[WC] cubic silver astatide(110) surface (F-43m), thickness t = 14.1 Å (remark: doubtful: it includes the strain energy of another functional's geometry): E_surf = 0.04 J/m^2
[TASK] trigonal Ga₃AlPAs₃ (P3m1): calculated band gap = 1.77 eV
[BEEF-vdW] rhombohedral Sr₆Ga₅N (strontium gallium nitride) (R-3c), neutral vacancy on the Sr sublattice (V(Sr)), supercell size: 24 atoms, reference: pure elements (remark: doubtful: it includes the strain energy of another functional's geometry): formation energy E_f = 1.45 eV
[DFT (PBEsol)] CaAuZn2 (P21/m): V/N = 19.0 Å³ per atom
[HISS] orthorhombic Nb-Ru-Pt compound Nb₅Ru₆Pt(001) surface (Immm), thickness t = 19.0 Å: calculated band gap = 0.00 eV
[WC] trigonal TaMo₄CN₄ (P3m1), neutral vacancy on the Mo sublattice (V(Mo)) (site 4 of 4), periodic cell with 40 atoms: N(E) within ~0.4 eV of E_F = 0.436 states/eV per atom
[DFT (PBEsol)] monoclinic Na₂HOBr (P2₁/m), neutral interstitial Li (Liᵢ), supercell size: 30 atoms, reference: pure elements: formation energy E_f = 1.10 eV
[r2SCAN meta-GGA] trigonal Ta₃Nb₄CN₆ (P3m1): N(E) within ~0.4 eV of E_F = 0.253 states/eV per atom